Calculated properties

Sr2ZnAl in R3m; r2SCAN+D3(BJ)-ATM+SOC; E_form -0.20 eV per atom
CdHgZn4S6 in P3m1; GGA-PBEsol; electron band mass 0.13 m_e
Fe3GaSi2 in P6/mmm, -1.6% (0001) biaxial strain; PBEsol+DMFT; maximum long-time d-shell magnetic moment in the paramagnetic phase 1.036 μ_B; maximum equal-time d-shell moment 1.913 μ_B; quasiparticle mass renormalization 2.681
RuAl2 in I4/mmm; r²SCAN; V/N 13.7 A^3/atom
TiPS in P4/nmm; LDA; DOS near E_F (about ±0.2 eV) 0.495 states/eV per atom
Ga3AlP2As2 in R3m, +3% (11-20) biaxial strain, out-of-plane dimension fixed; r²SCAN (remark: doubtful); average ε_∞ 10.17; polarization-averaged long-wavelength refractive index 3.189
Mg2Pt4Pd2B in I4/mmm; vdW-DF2; V/N 16.2 A^3/atom
Au2GaAlO4 in P-6m2; PET-OMAD-S+D3(BJ) (machine-learned potential); lowest optical-branch frequency at the BZ center (negative for an imaginary mode) 26.83 cm⁻¹; lattice thermal conductivity (κ_xx + κ_yy + κ_zz)/3 at room temperature 27.93 W m-1 K-1; κ_lat ⊥ c at room temperature 30.35 W m-1 K-1; lattice thermal conductivity κ_L along c at room temperature 23.10 W m-1 K-1; direction-averaged lattice contribution to the thermal conductivity at room temperature with every element isotopically pure 28.09 W m-1 K-1